Ag2 Br6 Tc1, magnesium at the silver position in a sheet, 1/8 substitution
functional: r2SCAN+D3(BJ)
work function: 5.9 eV

Au3 Ba2 in No. 166, (10-11) slab, film 12.2 angstroms in thickness
functional: HSE06
work function: 1.9 eV

HfAuCuIn, (110) film, about 9 Å thick, with Zn for the outermost Cu
functional: HSE06
work function: 4.3 eV

Co1 Ge1 Ni1, slab model of the (10-10) surface, ca. 11 Å thick, in the ordered crystal's own setting, outermost Co sites occupied by Pt
functional: LDA
remark: doubtful
work function: 5.4 eV

Ga3 Ti5 in No. 140, (101) slab, film 11.1 angstroms in thickness
functional: r2SCAN
remark: doubtful
work function: 4.0 eV

As1 Cu2 S1 Se2 in No. 36, (010) slab, film 7.3 angstroms in thickness
functional: r2SCAN
work function: 5.6 eV

Ir1 Nb8 in No. 139, (110) slab, film 6.8 angstroms in thickness
functional: HSE12s
work function: 4.6 eV

Ag8 P1 in No. 139, (110) slab, film 12.1 angstroms in thickness
functional: r2SCAN
work function: 4.3 eV

Ge2 La1 Mg1 Pd2, slab model of the (10-10) surface, ca. 8 Å thick, in the ordered crystal's own setting, outermost Pd sites occupied by Pt
functional: HSE06
work function: 3.8 eV

Pd4 Si1, slab model of the (101) surface, ca. 9 Å thick, outermost palladium exchanged for platinum
functional: vdW-DF2
work function: 5.5 eV

Fe3 Si1 Y2 in No. 194, (10-10) slab, film 8.8 angstroms in thickness
functional: r2SCAN
remark: doubtful
work function: 3.0 eV

Co1 Ge2 Sr1 in No. 166, (11-20) slab, film 6.0 angstroms in thickness
functional: PBEsol
work function: 3.6 eV